We ran rev-vdW-DF2 on Mo((CH3)3CNH2)((CH3)3CN)(NH2) adsorbed on Mo/N-terminated β-Mo2N(001) (remark: this method missed its lab check) and found that its formation energy referenced to solid Mo and gas-phase CH4, NH3 and H2 is 2.40 eV. We ran r2SCAN+rVV10//rev-vdW-DF2 on dissociation of adsorbed cyclo[CH(O)CH2CHCHCHCH2CH2CH] into cyclo[CH2CH2CHCHCH2CHCHCH]* and O* on Cu(111) (remark: the same calculation in rev-vdW-DF2 missed its lab check) and found that its activation energy from the adsorbed reactant is 0.91 eV. We ran ωB97M-V/C-PCM//B3LYP-D4 on the SiF3-OAs(OH)2 + OH⁻ reaction in water (Si–O cleavage, cluster model of arsenic-doped oxide) (extra explicit waters: 3, etchant: 1 M, mechanism: associative) (remark: this method missed its lab check) and found that its Gibbs free energy barrier at 25 °C (largest rise from the reactants or any preceding minimum) is 71.9 kJ mol⁻¹ and its log10 of the pseudo-first-order Eyring rate constant per bond in s⁻¹ at 25 °C and 1 mol/L etchant is 0.2. We ran B2GP-PLYP-D3(BJ)//ωB97X-D3(BJ) on the gas-phase dissociative ionization e⁻ + Mg(OH)(OEt) → Mg(OEt) + OH⁺ + 2 e⁻ (remark: not checked against measurements) and found that its thermochemical reaction threshold ΔE(0 K) is 17.52 eV. We ran r2SCAN+rVV10 with HSE06 band edges on Zn on W's site in 2H-WSe2 (space group P63/mmc) and found that its zero-phonon line for hole capture in charge state -2 is 1.11 eV, its reorganisation energy λ for hole capture by a centre of charge -2 is 0.04 eV and its emission linewidth at room temperature for hole capture by the -2 charge state is 0.11 eV. When a two-atom system of uncharged O and Te in free space (lowest-lying state found, central collision (b = 0), energy in the centre-of-mass frame) is calculated with scalar-relativistic MP2 (remark: not checked against measurements), the classical turning point at 1 eV is 1.440 angstrom, the classical turning point at 3 eV is 1.397 angstrom, the classical turning point at 10 eV is 1.295 angstrom, the classical turning point at 30 eV is 1.145 angstrom, the classical turning point at 100 eV is 0.925 angstrom and the classical turning point at 300 eV is 0.689 angstrom. When a C-for-Al substitution (C_Al) in normal spinel magnesium aluminate is calculated with r2SCAN meta-GGA, the r_min(C–O), charge state q = +1 is 1.28 angstrom and the carbon displacement from the lattice site in the +1 charge state is 1.04 angstrom. When Ag on Si's site in MoSi2 (space group I4/mmm) (rich limits set by the pure elements or spontaneous vacancies, ignoring other compounds) is calculated with r2SCAN meta-GGA (remark: not checked against measurements; may not be converged with the cell's size), the heat of solution of bulk silver at the Mo-rich limit is 2.30 eV and the heat of solution of bulk silver at the Si-rich limit is 3.01 eV. When pyridine adsorbed on fluorinated α-Al2O3(0001), with 15.3 bridging F per nm² (coverage 0.73 per nm², intact) is calculated with ωB97M-V//r2SCAN+rVV10 (remark: not checked against measurements), the adsorption energy (negative if bound) is -0.42 eV. When the reaction Al(C2H5)3* + IrCl(CO)3* → Al(C2H5)3Cl* + Ir(CO)3* on the Al/Ir-terminated IrAl(110) surface is calculated with rev-vdW-DF2 (remark: this method puts whole depositions too far uphill; a bond is so stretched that an adsorbate may be little more than its pieces), the ΔEr (each adsorbed species calculated separately) is -0.37 eV. We ran HSE06-D3(BJ)//r2SCAN+rVV10 on the reaction MoO2Br2 → MoO2Br* + Br* on amorphous Ta2O5 with 4.7 OH per nm² (1.27 nm² cell) (remark: not checked against measurements; one patch of a glass that a learned potential made; other bonds change too; the slab has a lower form) and found that its adsorbed-product state energy with respect to the isolated reactants (with annealing of the surface) is -2.23 eV. We ran RPBE on W at the Σ13 (31-40)[0001] STGB in hcp Ru (1 solute atom per 0.83 nm²) (remark: the same calculation in r2SCAN missed its lab check) and found that its segregation energy at the most stable site, relative to a substitutional site in bulk Ru (negative = favorable segregation) is -0.30 eV. When cleavage of the ZrH2–O bond in gas-phase Zr(O)H2 is calculated with B2GP-PLYP-D3(BJ)//ωB97X-D3(BJ) (remark: not checked against measurements), the bond dissociation energy at 0 K is 8.05 eV. We ran BEEF-vdW on rev-vdW-DF2 geometries on an ordered monolayer of the thiol C12H10S (R-SH → RS* + ½ H2, R = biphenyl-4-yl) on bare Ag(111) (3.47 molecules per nm², 1 per cell) (remark: not checked against measurements) and found that its substrate work function before coating is 4.63 eV. We ran DFT (PBEsol) on the band of the antisymmetric C-H stretch of CH3 bonded to C (2 modes per cell) at the reacting site after the step Si-H* + Hf(NEtMe)4 → Si-NEtMe* + HfH(NEtMe)3 on (2×1)-reconstructed Si(100) surface with each dimer atom capped by a single H (computational cell 1.2 nm² in area) (remark: the product may have lower forms) and found that its average length of the stretching bonds is 1.103 angstrom. When a substitutional fluorine impurity (F_O) in an amorphous oxide of In and Zn in the atomic ratio 1:3 (former O site (originally 3 × Zn at 1.93/1.96/2.19 Å, 1 × In at 2.17 Å)) is calculated with r2SCAN meta-GGA (remark: a learned potential made the glass; not checked against measurements; one site in one model; in a larger cell the conduction band may take its electrons), the trap depth Ec − Et (+/-) is -1.09 eV. When the reaction O-H* + Ru(EtCp)2 → O-Ru(EtCp)* + EtCpH (Ru(EtCp)2 = bis(ethylcyclopentadienyl)ruthenium) at a full inhibitor layer of butyl(dimethylamino)dimethylsilane (bound by SiMe2(nBu)(NMe2) + H* → SiC6H15* + C2H7N; 2.1 per nm²), less one molecule per cell, on a-SiO2 slab with 4.1 surface OH per nm² (1.45 nm² of surface per supercell) is calculated with ωB97M-V//r2SCAN+rVV10 (remark: not checked against measurements; one patch of a glass that a learned potential made; the slab has a lower form), the final-state energy with products adsorbed, relative to reactants at infinite separation is 0.55 eV. When As on B's site in BN (space group F-43m) (charge +1, 1 unpaired electron, no free-carrier scattering) is calculated with PBEsol (partly with r2SCAN force constants) + T-matrix and Boltzmann transport (remark: the same calculation in r2SCAN missed its lab check on dopants that give free carriers; the defect's scattering is probably a little low; leaves out scattering by the defect's spin or reorientation; from a small supercell, whose images affect the defect strongly), the 300 K lattice thermal conductivity at a defect density of 1E17 cm-3 is 863 W m-1 K-1, the lattice thermal conductivity (LTC) with 1 × 10^18 defects/cm^3 at room temperature is 824 W m-1 K-1, the lattice thermal conductivity at room temperature for a defect concentration of 1 × 10¹⁹ cm⁻³ is 651 W m-1 K-1, the kph (300 K, defect conc. 1e20 cm⁻³) is 312 W m-1 K-1 and the lattice thermal conductivity (LTC) with 1 × 10^21 defects/cm^3 at room temperature is 93.4 W m-1 K-1. When SiH2OC(CH3)(CHC(CH3)(O))* → acac* + SiH2* on Rh(211) (acac: acetylacetonate) is calculated with rev-vdW-DF2 (remark: not checked against measurements), the ΔEr (each adsorbed species calculated separately) is 0.04 eV. When an O vacancy (V_O) in monoclinic gallium oxide (3-fold Ga-coordinated O site, mean distance 1.91 Å, total magnetic moment 0 μB for q = +2 and 1 μB for q = +1, metastable configuration for q = +2) is calculated with r2SCAN meta-GGA (remark: one charge is never the lowest (negative U); such energies were too low in their lab check), the vertical absorption energy for exciting an electron from the defect at charge +1 to the conduction band is 2.55 eV. When an O atom (neighbours In at 2.04 Å (which has 4 O), In at 2.06 Å (5 O), In at 2.09 Å (5 O); 2.54 Å from the defect) at an O vacancy (charge 0; the missing O was bonded to 2 In and 1 Ga; nearest metals Ga at 1.6 Å, In at 2.2 Å, In at 2.6 Å, Ga at 3.0 Å and In at 3.6 Å) in amorphous indium gallium oxide with an atomic In:Ga ratio of 3:1 is calculated with HSE06 on r2SCAN geometries (remark: such values missed their lab check; a learned potential made the glass), the ¹⁷O quadrupole coupling constant (C_Q) is 7.11 MHz and the EFG tensor asymmetry is 0.43. When the aqueous cleavage of the Si-N bond of Si(NH2)2-NH in the ring Si(NH2)2NH(SiH2NH)2 (a cluster model of silicon nitride) by water (3 further explicit waters, in pure water, associative path) is calculated with ωB97M-V/SMD//B3LYP-D4 (remark: this method missed its lab check; the change with temperature is unreliable; ωB97M-V's Si-N barriers are far below those from measured etch rates), the Gibbs free energy barrier at 80 °C (largest rise from the reactants or any preceding minimum) is 88.4 kJ mol⁻¹, the log10 of the pseudo-first-order Eyring rate constant per bond in s⁻¹ at 80 °C in pure water is -0.2, the Gibbs free energy barrier at 160 °C (largest rise from the reactants or any preceding minimum) is 102.5 kJ mol⁻¹ and the log10 of the pseudo-first-order Eyring rate constant per bond in s⁻¹ at 160 °C in pure water is 0.6. When Hf(MeCp)2Me(OMe) adsorbed on amorphous Si3N4 with 4.3 NH2 and 4.3 NH per nm² (non-dissociative adsorption, θ = 0.43 nm⁻²) is calculated with r2SCAN+rVV10 (remark: one small patch, and a learned potential made the glass; the surface is metastable, as it has a lower form), the net charge of the adsorbed species by Bader partitioning is -0.03 e and the adsorption-induced vacuum level shift is 0.12 eV. When F_Te in free-standing monolayer 2H-MoTe2 is calculated with dielectric-dependent range-separated hybrid r2SCAN (remark: such values missed their lab check), the trap level Et − Ev (+/0) is 0.91 eV, the trap depth Ec − Et (+/0) is 0.99 eV and the CTL (+1/0) w.r.t. vacuum is -4.49 eV. When 2L HfSe2 with parallel AbC BcA stacking (bottom-up stacking notation, uppercase anions) is calculated with r2SCAN+rVV10 (remark: not checked against measurements), the energy of the valence band top at the Gamma point measured from the vacuum level above is -5.870 eV, the contribution of layer 1 from the bottom to the valence band maximum is 50 %, the contribution of layer 2 from the bottom to the valence band maximum is 50 %, the CBM energy at the M point referenced to the top-surface vacuum level is -5.060 eV, the CBM weight on layer 1 from the bottom is 50 % and the CBM weight on layer 2 from the bottom is 50 %. We ran optB86b-vdW on r2SCAN geometries on Si_i diffusion in NbN (niobium nitride) (space group P-6m2) (remark: not checked against measurements) and found that its migration barrier within the (001) plane is 1.82 eV, its upper bound on the barrier to 3D long-range migration, Em is 2.80 eV and its highest saddle-point energy along the Si diffusion path relative to bulk Si is 10.02 eV. We ran B2GP-PLYP-D3(BJ)//ωB97X-D3(BJ) on the gas-phase dissociative electron attachment e⁻ + Ni(CO)2(PF3) → Ni(CO)2⁻ + PF3 (remark: not checked against measurements; the double hybrid and the other functionals disagree; spin-contaminated) and found that its thermochemical reaction threshold ΔE(0 K) is 2.84 eV. When the gas-phase reaction AlMe2F → AlMe2 + F is calculated with PBE0-D3(BJ) (remark: not checked against measurements), the bond dissociation energy at 298 K (as an enthalpy) is 644.7 kJ mol⁻¹ and the entropy of reaction at 298 K and 1 bar is 125 J/(mol K). When the gas-phase dissociative electron attachment e⁻ + Sc(vinyl)Cl2 → ScCl2⁻ + C2H3 is calculated with ωB97M-V//ωB97X-D3(BJ) (remark: not checked against measurements), the thermochemical reaction threshold ΔE(0 K) is 1.94 eV. When the aqueous reaction H2O + Zn(OH)(OZn(OH)(H2O)2)(H2O)2 → Zn(OH)2(H2O)2 + Zn(OH)2(H2O)2 (undissociated molecules at 1 mol/L in pure water, no explicit solvent) is calculated with LC-ωPBE-D3(BJ)/SMD//B3LYP-D4 (remark: checked against only a few measurements), the G(products) − G(reactants) at 25 °C is 56.1 kJ mol⁻¹. We ran ωB97M-V without VV10//ωB97X-D3(BJ) on gaseous GaH3(NCMe) (name: (acetonitrile)trihydridogallium) (remark: not checked against measurements) and found that its static isotropic electronic polarizability α_iso is 9.83 Å3. When the gas-phase reaction Mo(EtCp)(CO)2(NO) → Mo(EtCp)(CO)(NO) + CO is calculated with a collision-limit estimate on r2SCAN-D4//PBE0-D3(BJ) (remark: not checked against measurements), the log₁₀ of the upper-bound high-pressure-limit rate coefficient in s⁻¹ at 200 °C is -8.1, the log₁₀ of the upper-bound high-pressure-limit rate coefficient in s⁻¹ at 300 °C is -3.5 and the log₁₀ of the upper-bound high-pressure-limit rate coefficient in s⁻¹ at 400 °C is -0.4.